Computed values

* (010)-oriented PtNiGe₂ surface (P2₁/m), film thickness 7.2 Å: GGA-PBE average DOS within approximately ±0.2 eV of the Fermi level 0.502 states/eV per atom
* CuPt-type InAlP₂: HSE06@PBE computed VBM–CBM gap 2.1 eV [measured: Al0.5In0.5P (alloy, F-43m): smallest direct gap = 2.61 eV (film, 6e+17 carriers per cm³, p-type cladding layer in laser structure, photoreflectance)]
* MgZnIn₄O₈ (F4̄3m): rSCAN computed largest eigenvalue gap in the neighborhood of the Fermi level 2.193 eV, computed highest occupied to lowest unoccupied eigenvalue gap 2.193 eV
* aluminium monoselenide (C2/m), 2D sheet, 5-layer: r2SCAN+D3(BJ) ionization potential (IP) 5.1 eV
* (100)-oriented TaWMo surface (Fmm2), film thickness 4.8 Å: GGA-PBE average DOS within approximately ±0.2 eV of the Fermi level 1.398 states/eV per atom
* InGa₄As₅ (R3m): MACE-MPA-0 (machine-learned potential) volume per atom 25 Å³ per atom
* Pt2GeSi (Pmn21), (100) surface, 7.3 Å film: GGA-PBE surface energy per unit area 1.2 J/m²
* wurtzite MgTe (P63mc), Bi substituting for Te, under -0.5% of biaxial strain in the (0001) plane, 1 in 18: GGA-PBE total spin magnetic moment of the cell 0.998 μ_B, maximum spin magnetic moment on a single atom 0.283 μ_B
* (112̄0)-oriented lithium indium ditelluride surface (P3m1), film thickness 9.0 Å: LAK ionization potential (IP) 5.8 eV
* (110)-oriented B2 nickel monoaluminide surface (Pm3̄m), film thickness 10.2 Å: GGA-PBEsol average DOS within approximately ±0.2 eV of the Fermi level 0.509 states/eV per atom
* SrPd2Ge2 (I4/mmm), (100) surface, 8.7 Å film: optB88-vdW average DOS within approximately ±0.2 eV of the Fermi level 0.604 states/eV per atom
* beta-SbO2 (C2/c), (001) surface, 3.9 Å film: GGA-PBEsol surface energy per unit area 0.9 J/m²
* 1T-titanium(IV) selenide: LDA (VWN) average DOS within approximately ±0.2 eV of the Fermi level 0.330 states/eV per atom, avg. Fermi velocity vF 4.257 10⁵ m/s
* InN, (10-10) film, about 12 Å thick: PBE0@PBE computed minimum direct band gap 1.235 eV
* stannic oxide (P6₃mc), 2D sheet, 2-layer: r2SCAN+D3(BJ) energy of cleavage 0.4 J/m²
* (100)-oriented CdHgS₂ surface (Pmn2₁), film thickness 4.2 Å: GGA-PBE surface energy per unit area 0.2 J/m²
* (100)-oriented KLaTi₂O₆ surface (I4̄2m), film thickness 5.5 Å: DFT-LDA (remark: doubtful: it includes the strain energy of another functional's geometry) surface energy per unit area 1.1 J/m²
* HfSe2, neutral Se vacancy in a sheet, under +1% of biaxial strain in its plane, 36-atom cell: GGA-PBE maximum spin magnetic moment on a single atom 0.000 μ_B
* HfTi₃, (0001) thin film, slab thickness of about 9 Å: GGA-PBEsol average DOS within approximately ±0.2 eV of the Fermi level 1.556 states/eV per atom
* (112̄0)-oriented InGa₂Al₂Sb₅ surface (R3m), film thickness 4.4 Å: GGA-PBEsol nearest-neighbor distance averaged over all atoms 2.634 angstrom, vertical distance between the film's topmost and bottommost nuclei 3.103 angstrom, separation of the closest pair of atoms 2.606 angstrom
* HfZr₃C₄ (Pm3̄m): SevenNet-0 (machine-learned potential) volume per atom 13 Å³ per atom
* (100)-oriented Si₂CN₄ surface (Aea2), film thickness 11.0 Å: PET-OMat-S (machine-learned potential) surface energy per unit area 1.2 J/m²
* (110)-oriented RuCuAl surface (F4̄3m), film thickness 6.0 Å: r²SCAN surface energy per unit area 1.6 J/m²
* ZrTiPt₂Si₂ (Pmn2₁), Ga_Si center (next to 4 Pt, 3 Ti and 2 Zr), 1 out of 8: r²SCAN energy of substitution 0.7 eV
* C₃Si₂ (R3m), neutral Va_C center (site 3 of 6), supercell size: 40 atoms: HSEsol computed largest eigenvalue gap in the neighborhood of the Fermi level 1.469 eV, computed highest occupied to lowest unoccupied eigenvalue gap 1.469 eV
* B33 ZrNi (Cmcm), (001) surface, 10.2 Å film: SCAN vacuum work function 4.0 eV
* (101̄0)-oriented anti-CdI2-type dititanium monoxide surface, film thickness 15.3 Å: GGA-PBE vacuum work function 3.6 eV
* Ag2In5, (001) film, about 7 Å thick ({210} on the underlying cubic axes): RPBE (remark: doubtful) average DOS within approximately ±0.2 eV of the Fermi level 0.386 states/eV per atom
* Ge₄H, 2D sheet, F-terminated in place of the outermost H: revPBE+D3(BJ) ionization potential (IP) 7.1 eV
* YScN2 (C2/m), C substituting for N (next to 3 Sc and 3 Y), 8.33% C: GGA-PBE (remark: doubtful) total spin magnetic moment of the cell 0.111 μ_B, maximum spin magnetic moment on a single atom 0.030 μ_B
* Ruddlesden-Popper Ba2SnO4 (I4/mmm): GGA-PBEsol ΔHf -2.5 eV per atom
* InGaSSe, 2D sheet: GGA-PBE (remark: doubtful) ionization potential (IP) 6.0 eV